Calculated properties

crystal  symmetry  system  theory  remark  result
Cl/Ge(100) at a coverage of 6.3 nm⁻² (substrate initially bare with p(2×2) buckled dimers)  -  recoil ejection of GeCl from the surface, recoil group: whole GeCl, direction: outward normal, Ge-Ge bonds to surface: 3, depth of group's Ge below highest atom: 2.03 Å, cell: 1.28 nm², temperature: 0 K  r²SCAN molecular dynamics  not checked against measurements  outward kinetic energy left to the GeCl once it has escaped (estimated after a recoil of 6.591 eV) 0.37 eV; outward kinetic energy left to the GeCl once it has escaped (estimated after a recoil of 7.049 eV) 1.23 eV
P at the Σ5 (310)[001] symmetric tilt grain boundary in bcc W  -  one solute atom per 0.79 nm²  r²SCAN  this method missed its lab check  segregation energy from a substitutional site in bulk W (negative if bound) (most stable site) -2.84 eV
O-site C with added H close to the a-Al₂O₃/a-InGaZnO₄ interface  -  1.2 Å into the a-InGaZnO₄ from interface 1  TASK  one site in one model; a metastable level in HSE06; the glass itself may hold the carrier; the passivant doesn't stay bonded at the defect; includes a wider rearrangement of the stack; the same calculation in HSE06 missed its lab check  transition level above valence band of amorphous InGaZnO4 (+3/+2) 2.02 eV; transition level above valence band of amorphous InGaZnO4 (+2/+1) 1.67 eV
aqueous SiF₃-Ge(SiH₃)₃ + HF reaction (Si–Ge cleavage, SiGe cluster model)  -  extra explicit waters: 3, etchant: 1 M, mechanism: associative  B3LYP-D4/C-PCM  this method missed its lab check; B3LYP-D4 and ωB97M-V disagree, so the saddle may be misplaced; ωB97M-V's barriers for Ge and SiGe are far above those from measured etch rates  Gibbs energy rise at 25 °C (between the two points that set ωB97M-V's barrier) 96.9 kJ/mol
rock-salt MgO  -  Mg-site Co, spin-polarized, total moment 0 μB at charge state +1 and 1 μB at charge state 0, not the lowest-energy structure but a metastable one at charge state 0  r²SCAN  the spin is unsure; a lower electronic state was found; such values missed their lab check  relaxation energy (charge +1, from the geometry of charge 0) 1.39 eV; Huang Rhys factor (charge +1, from the geometry of charge 0) 19; effective phonon energy (charge +1, along the +1/0 configuration coordinate) 66 meV; relaxation energy (charge 0, from the geometry of charge +1) 1.53 eV; Huang Rhys factor (charge 0, from the geometry of charge +1) 21; effective phonon energy (charge 0, along the +1/0 configuration coordinate) 68 meV
rutile TiO₂ with 2 Ti replaced by La and 2 interstitial lithium in a supercell of 8 formula units  -  most stable ordering identified (P1), optimized at zero stress, undistorted rutile axes labeled so that a ≤ b  DFT-LDA  the same calculation in PBEsol on the r2SCAN+rVV10 structure missed its lab check; the rutile cell is partly reconstructed; another form of the cell is lower in this method  optical permittivity along a 4.99; optical permittivity along b 4.87; optical permittivity along c 5.16
dissociation of adsorbed CH₃CH(CH₃)NCHCH₃ into CH₃CH(CH₃)NCCH₃* and H* on Al-terminated Ni₂Al₃(101̄1)  -  -  rev-vdW-DF2  not checked against measurements  reaction energy (each species adsorbed separately) 0.04 eV
amorphous Ga-Zn-O with Ga:Zn = 1:1  -  O atom (bonded to 3 Ga at 1.89 to 1.94 Å), defect-free, melt-quenched sample 8  r²SCAN  such values missed their lab check; a learned potential made the glass  quadrupole coupling C_Q of ¹⁷O 6.25 MHz; field-gradient asymmetry η 0.60
solid Mg2(C9H21Si2)4 (C9H21Si2 has SMILES C[Si](C)(C)C=C[CH-][Si](C)(C)C)  -  molecular solid, SG P21, 2 f.u./primitive cell  rev-vdW-DF2  -  mean Mg-C bond length 2.354 Å; mean bridged Mg-Mg distance 3.091 Å; shortest intermolecular C-H contact 2.74 Å; shortest intermolecular H-H contact 2.19 Å; shortest intermolecular C-C contact 3.67 Å
C at the Ta Σ3 (112) symmetric tilt GB with [11̄0] tilt axis (bcc)  -  0.80 nm² per solute atom  RPBE  only its sign in r2SCAN was checked against measurements  Rice-Wang change in the work of separation per solute atom (negative if embrittling) (solute left where the cleavage finds it) 0.50 eV
amorphous In-Ga-O with In:Ga = 3:1  -  108 O atoms, defect-free, melt-quenched sample 7  r²SCAN  such values missed their lab check; a learned potential made the glass  mean size of the quadrupole coupling C_Q of ¹⁷O (over all) 3.53 MHz; mean size of the quadrupole coupling C_Q of ¹⁷O (over the 46 bonded to 3 metals) 4.74 MHz; mean size of the quadrupole coupling C_Q of ¹⁷O (over the 61 bonded to 4 metals) 2.63 MHz
amorphous Ga-Zn-O with Ga:Zn = 1:5  -  O atom (neighbours Zn at 1.88 Å (which has 4 O), Zn at 1.97 Å (4 O), Zn at 2.01 Å (4 O), Zn at 2.06 Å (4 O)), undefected host, quenched structure no. 1, broadening width 1 eV, energies corrected to reproduce the experimental peak in ZnO  r²SCAN with a full core hole  such values missed their lab check; a learned potential made the glass  onset of the O K-edge absorption (where the cross-section reaches 0.25 Mb) 531.88 eV; centroid of the O K-edge absorption (over 528 to 548 eV) 538.62 eV; peak energy of the O K-edge absorption (1st of 3 peaks) 537.0 eV; peak energy of the O K-edge absorption (2nd of 3 peaks) 542.8 eV; peak energy of the O K-edge absorption (3rd of 3 peaks) 545.4 eV
intermediate in the gas-phase ligand metathesis IrCl(CO)₃ + SiH₂Cl₂ → IrH(CO)₃ + SiHCl₃  -  singlet spin state, its reacting bonds limited to the old iridium–chlorine and the new iridium–hydrogen  ωB97X-D3(BJ)  -  Ir-Cl distance (bond that the reaction breaks) 2.37 Å; Ir-Cl Mayer bond order (bond that the reaction breaks) 0.69; Si-H distance (bond that the reaction breaks) 2.67 Å; Si-H Mayer bond order (bond that the reaction breaks) 0.09; Ir-H distance (bond that the reaction forms) 1.60 Å; Ir-H Mayer bond order (bond that the reaction forms) 0.77
ordered Hf₀.₅Zr₀.₅O₂  No. 7  Hf-site Pt, polar orthorhombic phase, Hf and Zr in alternate (001) planes, charge -3, spin 1/2, about C1 symmetry, nucleus: O with 2 Zr at 2.05 to 2.19 Å and 1 Hf at 2.15 Å, 2.64 Å from the atom with the most spin  r²SCAN on HSE06 geometries  this charge is never the stable one; the sign means little, as η is near 1  quadrupole coupling eQVzz/h of ¹⁷O -1.30 MHz
amorphous-phase Hf₂Si₂O₅N₂  -  reaction Hf-O + NH3 → Hf-NH2 + H-O of one molecule with one Hf-O bond, one bond chosen for product stability, 1.96 Å long, coordination 6 O at the attacked Hf and 2 Hf at the leaving O, angle at that O 147°  r²SCAN+rVV10  barely checked against measurements; a learned potential made the glass; other bonds change too; probably about 0.2 eV too low, to judge by coupled cluster on molecules; the search is unsure in glasses with a metal; the attacked bond doesn't fully break  transition-state energy (relative to the free gas and the empty glass) -0.14 eV
cubic GaAs  -  defect pair of As-site Si and the As vacancy, spin state with total moment 0 μB for defect charge 0 and 1 μB for defect charge -1  DD-r²SCAN  one charge is never the lowest (negative U); such values missed their lab check  emission width at 0 K (hole capture at charge -1) 0.13 eV
adsorbate-free anatase TiO₂(001)  -  etch step CF4(g) → CF3 (on 1 O and 1 Ti) + F (on 1 Ti), with the surface's Ti-O parted (CF4 breaking its C-F bond), 1.28 nm² surface cell  ωB97M-V//r²SCAN+rVV10  not checked against measurements; the surface is metastable, as it has a lower form  adsorption energy before reaction (negative if bound) -0.25 eV; reaction energy (from the separated reactants to the product) -2.62 eV
solution-phase Si-Si bond oxidation of Si(SiH₃)F₂-SiH₃ (Si cluster model, oxidizer: H₂O₂, solvent: water)  -  6 additional explicit water molecules, 1 M etchant, stepwise oxidation  ωB97M-V/SMD//B3LYP-D4  this method missed its lab check  Gibbs energy barrier at 25 °C (largest rise from the reactants or any minimum reached first) 64.2 kJ/mol; log10 of the Eyring rate per bond in s⁻¹ (25 °C, 1 mol/L of etchant) 1.5; log10 of the second-order Eyring rate constant per bond in L mol⁻¹ s⁻¹ (25 °C, dilute limit) 1.5
diffusion of the pair of substitutional S and a vacancy on Ru sites along the coincidence interface of RuAl(110) with Ti(0001)  -  CSL-type match of 10:18 surface cells, in-plane rotation 5.3°, Ti strain -2.2% and -4.2%  GGA-PBEsol  the same calculation in r2SCAN missed its lab check; an idealized interface; metastable, as the host can rebuild around the defect; a path might leave an antisite behind  migration barrier (along [001]) 3.25 eV; migration barrier (along [1-10]) 3.25 eV
RuSi  No. 221  Be dissolved, rich limits from the elemental reference phases or the onset of spontaneous vacancy formation, neglecting secondary compound phases  optB86b-vdW on r²SCAN geometries  the same calculation in r2SCAN missed its lab check; this route is in doubt  equilibrium activation energy of diffusion by Ru vacancies, from its most stable site (Ru-rich) 7.40 eV; equilibrium activation energy of diffusion by Ru vacancies, from its most stable site (Si-rich) 5.60 eV
breakdown of CH₂N(CH)CH₂ already adsorbed on platinum (111) into CH₂NCH₂* and CH*  -  -  r²SCAN+rVV10//rev-vdW-DF2  the same calculation in rev-vdW-DF2 missed its lab check  activation barrier from the adsorbed reactant 0.74 eV
surface-fluorinated α-Al₂O₃(0001), 10.2 F nm⁻²  -  ligand transfer F* + SiCl3(CH3) → Cl* + SiFCl2(CH3), which hands Cl to a top Al atom (originally bonded to 2 O and 2 F), 1.37 nm² surface cell  r²SCAN+rVV10  not checked against measurements; the starting site has a lower form  adsorption energy before reaction (negative if bound) -0.54 eV; reaction energy (from the separated reactants to the separated products) -0.32 eV; reaction energy (from the separated reactants to the adsorbed products, before desorption) -0.57 eV; desorption energy of the gaseous product 0.25 eV
gaseous MnCp(CO)(N2)⁻  -  doublet, anion of: carbonyl(cyclopentadienyl)(dinitrogen)manganese  ωB97X-D3(BJ)  -  Hirshfeld charge on the Mn atom -0.01 e; Hirshfeld charge on the cyclopentadienyl ligand -0.35 e; Hirshfeld charge on the carbonyl ligand -0.35 e; Hirshfeld charge on the dinitrogen ligand -0.30 e; Hirshfeld spin population on the Mn atom 1.52; Hirshfeld spin population on the cyclopentadienyl ligand 0.06
fluorinated m-ZrO₂(1̄11) with F density 18.0 nm⁻²  -  etch step *ZrF4 + HCl(g) → *ZrF4-Cl + H (on 1 O), where Cl is shared with Zr (HCl splitting its H-Cl bond), initial-state d(Zr–O) = 1.97, 1.99, 2.24 Å, d(Zr–F) = 2.02, 2.07, 2.16, 2.36 Å, 1.33 nm² surface cell  r²SCAN+rVV10  not checked against measurements; a lower path may exist; the product is barely a minimum; the saddle may be that of another motion; the surface is metastable, as it has a lower form  reverse barrier 0.01 eV
the reaction CHCNH2* → CHCNH* + H* on Co/Si-terminated CoSi2(110)  -  -  r²SCAN+rVV10//rev-vdW-DF2  not checked against measurements  reaction energy (each species adsorbed separately) 0.36 eV
amorphous In-Ga-O with In:Ga = 2:1  -  O atom (neighbours In at 2.10 Å (which has 5 O), In at 2.11 Å (6 O), In at 2.15 Å (6 O); 3.66 Å from the defect) at interstitial H (charge -1; as H on metal; nearest metals Ga at 1.7 Å, In at 1.9 Å, In at 2.9 Å, In at 3.2 Å and Ga at 3.6 Å)  LAK ΔSCF on r²SCAN geometries  not checked against measurements; a learned potential made the glass; usually not the lowest form at this charge; without the cell's charged background, about 0.2 eV higher per unit of positive charge  core-level O 1s binding-energy shift (relative to its element's mean in the defect-free film) -0.31 eV
α-cristobalite SiO₂(101) surface with 4.9 single silanol groups/nm²  -  reaction O-B(NMe2)2* + H2O → O-B(NMe2)(OH)* + HNMe2 (co-reactant's ligand exchange; following O-H* + B(NMe2)3 → O-B(NMe2)2* + HNMe2; the grafted B is bonded to one O of the surface), 1.63 nm² supercell  RPBE//r²SCAN+rVV10  not checked against measurements  adsorption energy before reaction (negative if bound) -0.46 eV; reaction energy (from the separated reactants to the separated products) -0.91 eV; reaction energy (from the separated reactants to the separated products, at the best site found) -0.99 eV; reaction energy (from the separated reactants to the adsorbed products, before desorption) -0.67 eV; desorption energy of the gaseous product -0.24 eV
gas-phase dissociation Zr(OMe)3(OSiMe3)⁻ → Zr(OMe)3 + OSiMe3⁻  -  -  ωB97M-V//ωB97X-D3(BJ)  not checked against measurements; the ion is at best metastable  dissociation energy at 0 K 2.41 eV
4H-SiC  No. 186  Si-site Ru, 4H polytype, silicon h site, +1 charge state with 1 unpaired spin  PBEsol (partly with r²SCAN force constants) + T-matrix  not checked against measurements; the defect's scattering is probably a little low; a charged defect's resonance can depend on the cell's size; leaves out scattering by the defect's spin or reorientation; rough, as its electronic state depends on the k-points; the force constants are rough; sensitive to a small gap between the defect's levels  lowest resonant phonon-scattering frequency (sharp or broad, from the scattering phase shifts) 4.0 THz
aqueous-phase scission of the Si–Si bond in SiF₃-SiF₃ (a molecular model of silicon) by HF  -  3 additional explicit waters, etchant concentration 1 mol/L, associative mechanism, alternative to the lowest-energy path located  ωB97M-V/C-PCM//B3LYP-D4  this method missed its lab check; rough, as a constrained structure stands in for a saddle  Gibbs energy barrier at 25 °C (largest rise from the reactants or any minimum reached first) 76.2 kJ/mol
ZnO(101̄0) (wurtzite), fluorinated, 11.9 F per square nanometre  -  surface Zn atom (bonded to O and 2 F, and to O of the adsorbate; 0.3 Å below the adsorbate-free surface's top heavy atom) beside intact adsorbed hexafluoroacetylacetone (enol), surface coverage 0.75 nm⁻²  r²SCAN ΔSCF on r²SCAN+rVV10 geometries  its lab check passed, but had no case like this; the surface is metastable, as it has a lower form; its calibration, in a metal, may not carry over; at best metastable, as a reacted form is lower; a bond of the surface opens  core-level Zn 2p3/2 binding energy (from the vacuum level of the adsorbate-free surface, calibrated to one measured line) 1028.58 eV
bare GaSb(110)  -  recoil ejection of Ga from the surface, kick along the outward normal to the Ga atom, which has 3 Ga-Sb bonds to the surface and lies 0.77 Å below the highest atom, 1.58 nm² cell at 0 K  HSE06 on r²SCAN geometries  not checked against measurements  frozen-atom removal energy (to take neutral Ga far away with every atom frozen) 4.99 eV